When tetragonal WLiNaO₄ (space group I4̄) is calculated with DFT (LDA), the calculated minimum vertical band gap is 5.026 eV.
When K2TaNbO6 (space group Cm) (+1% uniaxial strain along [001]) is calculated with DFT-HSE06, the calculated minimum vertical band gap is 3.912 eV.
When rhombohedral SrGeF (space group R3̄m) is calculated with MS2, the calculated minimum vertical band gap is 0.710 eV.
We ran DFT (LDA) on rhombohedral CuSiPS (space group R3m) (remark: doubtful: the gap is so narrow that the bands may be crossed or inverted) and found that its calculated minimum vertical band gap is 0.873 eV.
We ran SCAN+rVV10 on orthorhombic C₂H₆Br₅SeTa (space group Cmc2₁) and found that its calculated minimum vertical band gap is 2.239 eV.
When C22H15Br2O6P (space group P1) is calculated with DD-RSH-CAM, the calculated minimum vertical band gap is 6.017 eV.
We ran evGW@r2SCAN on monoclinic HgPbBaO₂Br₂ (space group Cm) and found that its calculated minimum vertical band gap is 4.684 eV.
We ran PBEsol+D3 on rhombohedral SnAg₂Cl₆ (space group R3̄) (under biaxial strain of -1% in the (0001) plane) and found that its calculated minimum vertical band gap is 1.689 eV.
When monoclinic Sn₂ZrS₄Se₂ (space group C2/m) (under biaxial strain of -1.5% in the (001) plane) is calculated with rev-vdW-DF2, the calculated minimum vertical band gap is 0.486 eV.
When CsRbK2Sr4Bi4 (space group I4mm) (+0.8% biaxial strain in the (001) plane) is calculated with DFT-HSE06, the calculated minimum vertical band gap is 1.260 eV, the hole conductivity effective mass (directional harmonic mean) is 0.807 m0 and the median energy of optical excitations is 3.419 eV.
We ran HSE06+D3(BJ) on C6H14N2Te10 (space group P-1) (-1.6% uniaxial strain along [100]) and found that its calculated minimum vertical band gap is 1.491 eV.
When monoclinic TaNaI₆ (space group C2/m) (under biaxial strain of +2% in the (010) plane) is calculated with r2SCANh, the calculated minimum vertical band gap is 1.855 eV.